DFT results

DFT (r2SCAN) gives a Cu substitutional in Ge-I (at the measured lattice, charge -3, atom: Cu with 4 Ge at 2.28 Å, part of the defect) a ground-state Bader charge of Cu of -0.15 e. DFT (r2SCAN) predicts that interstitial Cu in amorphous MoN (largest interstitial voids as initial sites, relaxed, arithmetic mean over sites) (remark: a learned potential made the glass) has a net atomic charge of Cu from Bader analysis, saddle point of the easiest hop of 0.33 e, a V$_{Bader}$(Cu) at the lowest-barrier saddle point of 12.0 Å^3, a local magnetic moment of Cu at the transition state of the lowest-barrier jump of 0.0 μB and a closest-atom distance from Cu at the transition state of the lowest-barrier diffusion hop of 1.93 Å. r²SCAN on r²SCAN+rVV10 geometries gives a surface Cu atom (bonded to 9 Cu, and to C and Al of the adsorbate; 0.3 Å above the adsorbate-free surface's top heavy atom) beside intact adsorbed AlEt3 on clean Cu(111) surface (adsorption density 1.14 nm⁻²) a ground-state Bader charge of Cu of 0.02 e and a Bader atomic charge q(Cu) in the core-hole final state, hole charge counted of 0.56 e. DFT (r2SCAN) gives interstitial Cu in amorphous MgSiO$_3$ (charge state q = 0, lowest-energy site per supercell, averaged over supercells) (remark: a learned potential made the glass) an atoms-in-molecules (AIM) charge on Cu of 0.14 e and a net spin moment of 1 μB. r²SCAN+rVV10 gives one Cu atom on free-standing single-layer trigonal-prismatic (1H) MoS$_2$ with one top-face S vacancy, at 4% biaxial tensile strain (at its adsorption site for approach from above) an atoms-in-molecules (AIM) charge on Cu of 0.05 e, a Hirshfeld-partitioned spin magnetization on Cu of 0.11 μB, a net spin moment of 1 μB and a shortest Cu-Mo distance of 2.60 Å. DFT (r2SCAN) predicts that Cu on Ta's site in TaB2 in P6/mmm has a partial charge on copper from Bader analysis of 0.45 e, a Cu magnetic moment of 0.0 μB, a V$_{rel}$ of -0.4 Å^3, a minimum Cu-B distance of 2.15 Å and a minimum Cu-Ta distance of 2.63 Å. DFT (r2SCAN) predicts that an extra Cu atom in amorphous Ni50Zr50 (relaxed from the largest voids, mean over sites) (remark: a learned potential made the glass) has a QTAIM charge of Cu at the equilibrium position of -0.85 e, a Bader volume of Cu at its equilibrium site of 15.9 Å^3, a local magnetic moment of Cu in the relaxed position of 0.0 μB and a nearest-neighbor distance of Cu in the relaxed structure of 2.37 Å. DFT (r2SCAN) gives Cu_Al at the (110) APB in cubic AlNi in Pm$\bar{3}$m, #221 (displacement vector 1/2[1$\bar{1}$1], after lateral displacement from the ideal structure) a Q$_{Bader}$(Cu), site nearest the fault plane of -0.28 e, a distance between copper and its closest atom, for Cu on the site nearest the fault plane of 2.508 Å, a net atomic charge of Cu from Bader analysis, far from the fault of -0.11 e, a Cu nearest-neighbour distance far from the fault plane of 2.51 Å and a relaxation volume far from the fault of -1.8 Å^3. DFT (r2SCAN) gives interstitial Cu in amorphous Al$_2$SiO$_5$ (charge state q = +2, lowest-energy site per supercell, averaged over supercells) (remark: a learned potential made the glass) an atoms-in-molecules (AIM) charge on Cu of 1.25 e and a net spin moment of 1 μB. DFT (r2SCAN) gives interstitial Cu in amorphous Ta$_2$N (largest interstitial voids as initial sites, relaxed, arithmetic mean over sites) (remark: a learned potential made the glass) a QTAIM charge of Cu at the equilibrium position of -0.72 e, a Bader volume of Cu at its equilibrium site of 14.7 Å^3, a local magnetic moment of Cu in the relaxed position of 0.0 μB and a nearest-neighbor distance of Cu in the relaxed structure of 2.27 Å. DFT (r2SCAN) gives interstitial Cu in amorphous La$_2$O$_3$ (+1 charge state, average over supercells) (remark: a learned potential made the glass) a Bader charge of Cu at the migration saddle point of 0.61 e, a saddle-point net spin moment for migration of 0 μB, a Cu nearest-neighbor distance at the top of the migration barrier of 1.92 Å and a strain energy of the glass at the transition state of migration of 0.88 eV. DFT (r2SCAN) predicts that Cu$_{\mathrm{i}}$ migration in orthorhombic MoN in Pnma, #62 (axes b < c < a) has a net atomic charge of Cu from Bader analysis, lowest-energy state of 0.33 e, a Cu magnetic moment in the lowest-energy configuration of 0.0 μB, a relaxation volume in the lowest-energy state of 13.9 Å^3, a nearest copper-nitrogen separation in the lowest-energy state of 1.83 Å and a nearest copper-molybdenum separation in the lowest-energy state of 2.36 Å. DFT (r2SCAN) predicts that interstitial Cu in amorphous Ta$_2$O$_5$ (charge state q = +1, lowest-energy site per supercell, averaged over supercells) (remark: a learned potential made the glass) has an atoms-in-molecules (AIM) charge on Cu of 0.81 e and a net spin moment of 0 μB. DFT (r2SCAN) predicts that interstitial Cu in amorphous Y$_2$O$_3$ (charge state q = +2, lowest-energy site per supercell, averaged over supercells) (remark: a learned potential made the glass) has an atoms-in-molecules (AIM) charge on Cu of 1.07 e and a net spin moment of 1 μB. DFT (r2SCAN) gives interstitial Cu in amorphous Ti$_{38}$B$_{25}$N$_{37}$ (largest interstitial voids as initial sites, relaxed, arithmetic mean over sites) (remark: a learned potential made the glass) a net atomic charge of Cu from Bader analysis, saddle point of the easiest hop of 0.09 e, a V$_{Bader}$(Cu) at the lowest-barrier saddle point of 13.0 Å^3, a local magnetic moment of Cu at the transition state of the lowest-barrier jump of 0.0 μB and a closest-atom distance from Cu at the transition state of the lowest-barrier diffusion hop of 1.90 Å. DFT (r2SCAN) predicts that a pair made of O-site Cl and an O vacancy in cubic Cu$_2$O in Pn$\bar{3}$m, #224 (in the q = -1 charge state) has a Bader partial charge q on one copper atom lying 3.4 Å from the defect center of 0.18 e, a Bader partial charge q on one oxygen atom lying 3.6 Å from the defect center of -1.10 e, a Bader partial charge q on one oxygen atom lying 3.8 Å from the defect center of -1.10 e, a Bader partial charge q on one oxygen atom lying 4.5 Å from the defect center of -1.11 e and a Bader partial charge q on one oxygen atom lying 6.0 Å from the defect center of -1.09 e.